{"compound": "amorphous SiO2 with 4.1 OH/nm²", "system": "SiH4 adsorbed, slab cell with a surface area of 1.45 nm²", "method": "transition-state theory on HSE06-D3(BJ)//r²SCAN+rVV10", "remark": "not checked against measurements; one patch of a glass that a learned potential made; the slab has a lower form", "Arrhenius activation energy of molecular desorption (250 °C) [eV]": 0.30, "log10 of the rate constant of molecular desorption in s⁻¹ (150 °C)": 10.6, "log10 of the rate constant of molecular desorption in s⁻¹ (250 °C)": 11.3, "log10 of the rate constant of molecular desorption in s⁻¹ (350 °C)": 11.7, "log10 of the rate constant of molecular desorption in s⁻¹ (450 °C)": 12.0}
{"compound": "abstraction reaction ZrF4 + CH3 → ZrF3 + CH3F in the gas phase", "method": "PBE0-D3(BJ)//ωB97X-D3(BJ)", "remark": "the same calculation in ωB97M-V missed its lab check on transition metals' reaction enthalpies", "reaction enthalpy at 298 K [kJ/mol]": 181.8}
{"compound": "dissociation of adsorbed Mo(CO)2 into adsorbed Mo(CO) and CO on the Si-terminated (112) surface of tetragonal MoSi2", "method": "optB88-vdW//rev-vdW-DF2", "remark": "this method puts whole depositions too far uphill", "reaction energy (each species adsorbed separately) [eV]": 1.20}
{"compound": "model native oxide of Mo: a-MoO3, 4.1 OH nm⁻²", "system": "methoxo(methyl)bis(methylcyclopentadienyl)hafnium adsorbed, slab cell with a surface area of 1.46 nm²", "method": "r²SCAN+rVV10", "remark": "a lower, reacted state exists; an electron probably moves on adsorption; one patch of a glass that a learned potential made", "shortest distance from the molecule's H to the surface's O [Å]": 2.40, "net Bader charge of the adsorbed molecule [e]": 0.38}
{"compound": "V_O near the interfaces of SiO2 on the two polar faces of 4H-SiC", "system": "0.9 Å into the amorphous SiO2 from interface 1, the Si face, (0001), of 4H-SiC against SiO2, total charge 0, reaction: Si-Si + H2O → Si-OH + H-Si", "method": "RPBE", "remark": "one path at one site in one model; the bonds that change differ from those named; an end point may not be fully relaxed; more than one step, with one saddle converged; not checked against measurements", "forward barrier [eV]": 2.39, "reverse barrier [eV]": 2.21}
{"compound": "monoclinic zirconium dioxide", "space_group": "#14", "system": "Si–O defect pair (Si_Zr–O_i), charge -2, on the O site with 3 Zr at 2.05 to 2.16 Å, atom: O with 3 Zr at 2.05 to 2.34 Å and 4 O at 2.44 to 2.65 Å, part of the defect", "method": "DFT-r2SCAN", "Bader charge of O (ground state) [e]": -1.28}
{"compound": "phosphorus-doped oxide (PSG) with 1 P per 8 Si (Si32P4O74 cell)", "system": "one Kr atom, at the bottleneck of one simulation cell, within a ring of 9 Si, 1 P and 10 O, centered 2.29 Å from the nearest atom of the unperturbed glass, shortest contact Kr···O 2.78 Å", "method": "rev-vdW-DF2 on r²SCAN+rVV10 geometries", "remark": "not checked against measurements; the glass is a bond-switching model", "barrier to permeation (highest point of the easiest path through the glass, relative to the free gas) [eV]": 1.68, "barrier to diffusion (highest point of the easiest path through the glass, relative to the lowest site) [eV]": 1.56}
{"compound": "3-atom Ir nanocluster on β-Si3N4(10-10) whose surface holds 4.5 NH2 and 4.5 NH per nm²", "system": "lowest-lying isomer found, unreacted with the support", "method": "DFT-PBEsol", "remark": "the same calculation in r2SCAN+rVV10 missed its lab check; may include a change of the surface itself; rests on an intact structure that is metastable against reacting with the surface", "energy per atom relative to the bulk metal [eV]": 3.50, "binding energy per atom against free atoms (positive if bound) [eV]": 4.88}
{"compound": "pristine Si(001)(2×1)", "system": "band of the twist of SiH2 bonded to Ge and Si (mixed with the rock of SiH3 bonded to Si; one mode per cell) at the reacting site after the step Si2H6(g) → Si2H5* + H* (at neighbouring atoms of two dimers in one row (bare Si and bare Ge)), A_cell = 2.4 nm²", "method": "r²SCAN+rVV10", "remark": "the product may have lower forms", "share of the named motion in the band [%]": 60}
{"compound": "substitutional H on an O site (H_O) in low-density amorphous InGaZnO4 (5.24 g/cm³)", "system": "q = +1, H–In = 1.80 Å, H–Zn = 2.17 Å, nearest O at 2.65 Å from H", "method": "DFT-r2SCAN", "remark": "a learned potential made the glass; this method's wavenumbers just missed their lab check", "highest harmonic wavenumber of H [cm-1]": 1466, "Bader charge of H [e]": -0.42}
{"compound": "an isolated pair of neutral As and Br atoms", "system": "lowest electronic state found, the interaction energy over the bare nuclei's repulsion", "method": "scalar-relativistic r²SCAN", "remark": "not checked against measurements", "screening function (1.2 Å apart)": 0.00416, "screening function (1.3 Å apart)": 0.00291, "screening function (1.4 Å apart)": 0.00196, "screening function (1.5 Å apart)": 0.00125, "screening function (1.6 Å apart)": 0.000733, "screening function (1.8 Å apart)": 8.12e-05}
{"compound": "gas-phase ion-pair formation e⁻ + SiH3(dmp) → SiH2(dmp)⁺ + H⁻ + e⁻", "system": "dmp: 3-dimethylaminopropyl", "method": "ωB97M-V//ωB97X-D3(BJ)", "remark": "not checked against measurements", "thermochemical threshold energy at 0 K [eV]": 7.20}
{"compound": "zinc-blende GeSi", "space_group": "#216", "system": "Co interstitial, chemically ordered alloy, total spin moment of 2 μ_B in the +1 charge state and 3 μ_B in the 0 charge state", "method": "HISS", "remark": "this method missed its lab check", "transition level above valence band (+1/0) [eV]": 1.28, "transition level below conduction band (+1/0) [eV]": 0.07}
{"compound": "HCl adsorbed on Si-terminated PtSi(011) (axes b < a < c)", "method": "rev-vdW-DF2", "zero-point energy change on adsorption [eV]": 0.02, "net Bader charge on the adsorbate [e]": -0.07, "work function change on adsorption (one adsorbate per 1.58 nm²) [eV]": 0.20, "highest harmonic wavenumber of the adsorbate [cm-1]": 2523}
{"compound": "Si-terminated IrSi(011) slab (axes b < a < c) carrying adsorbed BC", "method": "rev-vdW-DF2", "remark": "the surface itself rearranges", "net Bader charge on the adsorbate [e]": -0.85, "work function change on adsorption (one adsorbate per 1.57 nm²) [eV]": -0.05, "highest harmonic wavenumber of the adsorbate [cm-1]": 1275}
{"compound": "O interstitial in amorphous In-Ga-Zn-O (In:Ga:Zn = 5:1:6)", "system": "O_a–O_b peroxo species when q = 0, r(O_a–Zn) = 2.04 Å, r(O_a–In) = 2.22 Å, r(O_b–In) = 2.36, 2.44, 2.47 Å", "method": "HISS", "remark": "a learned potential made the glass; not checked against measurements, and a related check on crystals missed; a single hole may be bound too weakly; one site in one model; includes a lasting rearrangement of the glass", "effective correlation energy U [eV]": -0.91}